monoclinic ZnSrBaB2O6 (#8) was studied in PBEsol, where its enthalpy of formation equals -2.57 eV atom⁻¹.

MgZrNi2 (Immm) was studied in r2SCAN, where its unit cell dimension a equals 4.393 angstrom, its lattice parameter b equals 4.394 angstrom, its cell parameter along the c axis equals 6.198 angstrom, its mass per unit volume equals 6.465 g cm⁻³, its mean nearest-neighbor separation equals 2.688 angstrom and its mean bond length at the Zr site for 8-fold coordination equals 2.688 angstrom.

Within r2SCAN+SOC, trigonal V4CP2N (#164) is found to have an average DOS within approximately ±0.2 eV of the Fermi level of 0.568 states/eV per atom.

orthorhombic CuYBaS3 (#63) (applied [001]–[010] shear of +3.38%) was studied in PBEsol, where its frequency of the lowest Γ-point optical mode (negative values denote imaginary frequencies) equals 63.57 cm-1.

Within PBEsol, trigonal Sn2Ni2ScLa (#164) (at 1 gigapascals) (remark: without LO-TO splitting) is found to have an ω_max(Γ) of 233 cm-1.

Within r2SCAN, rhombohedral Al5GaN5As (#146) is found to have a reciprocal of the direction-averaged inverse hole effective mass of 0.758 mₑ, a polycrystalline shear modulus in the Voigt-Reuss-Hill approximation of 97.52 GPa, an aggregate Young's modulus Y (VRH) of 244.9 GPa, an elastic constant C11 of 316.6 GPa and an elastic constant C12 of 116.6 GPa.

Within r2SCAN, tetragonal CuPdAsO (#129) (remark: without LO-TO splitting) is found to have an ω_max(Γ) of 520 cm-1.

tetragonal Ru5NiPd2 (#139) was studied in r2SCAN, where its frequency of the lowest Γ-point optical mode (negative values denote imaginary frequencies) equals 76.55 cm-1.